Simulation summary

Q: What does r2SCAN give for the (11-20) surface of SrAuAg2 [R3m] (7.0 Å film)?
A: The surface energy is 0.78 J m-2.

Task: estimate the r2SCAN+rVV10 result for a (001) slab of CoNi2Al2 [I4/mmm] (21.5 Å film).
Answer: surface energy 2.79 J m-2

Task: estimate the HSE12s result for a (100) slab of CoNiInSb [P2_1] (4.9 Å film) (remark: doubtful: it includes the strain energy of another functional's geometry).
Answer: surface energy -0.86 J m-2

Task: estimate the PBEsol result for a (010) slab of Ba2SrTaO6 [C2/m] (12.1 Å film).
Answer: surface energy 0.84 J m-2

Q: What does r2SCAN give for the (001) surface of BaCu2S2 [Pnma] (10.2 Å film)?
A: The surface energy is 0.64 J m-2.

Task: estimate the PET-OMat-S (machine-learned potential) result for a (10-10) slab of LuRhSn [P-62m] (13.0 Å film).
Answer: surface energy 1.22 J m-2

Task: estimate the PET-OMat-S (machine-learned potential) result for a (110) slab of V3Cr [P4/mmm] (6.2 Å film).
Answer: surface energy 2.64 J m-2

Task: estimate the r2SCAN+D3(BJ)-ATM result for a (100) slab of actinium oxybromide [P4/nmm] (4.3 Å film).
Answer: surface energy 0.60 J m-2

Q: What does HSE06 give for a (010) slab of gallium tantalate [Pbcn] (5.8 Å film)?
A: The surface energy is 0.56 J m-2.

Q: What does HSE06 give for the (100) surface of CsAgCdTe2 [I-4m2] (9.1 Å film)?
A: The surface energy is 0.25 J m-2.

Q: What does SevenNet-l3i5 (machine-learned potential) give for a (001) slab of Cs2HgF4 [I4/mmm] (21.4 Å film)?
A: The surface energy is 0.12 J m-2.

Q: What does PBEsol give for a (10-10) slab of Ir7Rh2 [P-31m] (8.1 Å film)?
A: The surface energy is 3.16 J m-2.

Task: estimate the LDA result for a (11-20) slab of Hf2AsP [P6_3/mmc] (3.7 Å film) (remark: doubtful: it includes the strain energy of another functional's geometry).
Answer: surface energy 1.62 J m-2

Q: What does r2SCAN give for a (110) slab of Pd2Au2Ag3 [C2/m] (3.7 Å film)?
A: The surface energy is 1.42 J m-2.

Task: estimate the r2SCAN+SOC result for a (11-20) slab of YZrN2 [R-3m] (13.2 Å film) (remark: doubtful: it includes the strain energy of another functional's geometry).
Answer: surface energy 2.59 J m-2

Task: estimate the PET-OMat-S (machine-learned potential) result for the (001) surface of Hf3Se4 [C2/m] (11.8 Å film).
Answer: surface energy 1.19 J m-2

Task: estimate the PBEsol result for the (110) surface of ScPdCuSn [F-43m] (9.1 Å film).
Answer: surface energy 1.31 J m-2

Task: estimate the HSE06 result for the (11-20) surface of LaZnAsN [R3m] (5.9 Å film) (remark: doubtful: it includes the strain energy of another functional's geometry).
Answer: surface energy 0.80 J m-2

Task: estimate the vdW-DF-cx result for a (111) slab of L12 ZrPt3 [Pm-3m] (6.9 Å film) (remark: doubtful: it includes the strain energy of another functional's geometry).
Answer: surface energy 2.40 J m-2

Q: What does HSE06 give for the (110) surface of Heusler TiPd2Sn [Fm-3m] (6.8 Å film) (remark: doubtful: it includes the strain energy of another functional's geometry)?
A: The surface energy is 1.44 J m-2.

Q: What does PBEsol give for a (0001) slab of Sc4Pt2Ag [R-3m] (7.4 Å film)?
A: The surface energy is 1.09 J m-2.

Task: estimate the r2SCAN result for a (100) slab of Ag2Sn [I4/mmm] (5.5 Å film).
Answer: surface energy 0.67 J m-2

Task: estimate the HSE06 result for a (110) slab of Fe2IrAl3 [P4/mmm] (6.2 Å film) (remark: doubtful: it includes the strain energy of another functional's geometry).
Answer: surface energy 1.61 J m-2

Q: What does r2SCAN give for a (11-20) slab of Rb2K2BeAs2 [R-3m] (14.2 Å film)?
A: The surface energy is 0.32 J m-2.

Task: estimate the PBEsol result for a (100) slab of V6Mo [C2/m] (13.3 Å film).
Answer: surface energy 3.12 J m-2

Task: estimate the r2SCAN result for the (100) surface of YPt3As [I4mm] (6.0 Å film).
Answer: surface energy 1.46 J m-2

Q: What does HSE06 give for a (101) slab of Tl2SeBr6 [I4/m] (5.9 Å film)?
A: The surface energy is 0.03 J m-2.

Task: estimate the r2SCAN result for the (100) surface of CaSnS2 [P4/nmm] (8.1 Å film).
Answer: surface energy 0.35 J m-2

Q: What does SevenNet-0 (machine-learned potential) give for a (100) slab of Hf2CrSi2 [P4/mbm] (12.8 Å film)?
A: The surface energy is 2.49 J m-2.

Q: What does HISS give for the (110) surface of SrHN [I4mm] (10.6 Å film) (remark: doubtful: it includes the strain energy of another functional's geometry)?
A: The surface energy is 0.22 J m-2.

Q: What does HSE06 give for a (100) slab of PbSn2Te3 [Immm] (4.5 Å film) (remark: doubtful: it includes the strain energy of another functional's geometry)?
A: The surface energy is 0.15 J m-2.

Task: estimate the r2SCAN result for a (110) slab of Hf2Pt2InSb [I-42d] (4.5 Å film).
Answer: surface energy 1.69 J m-2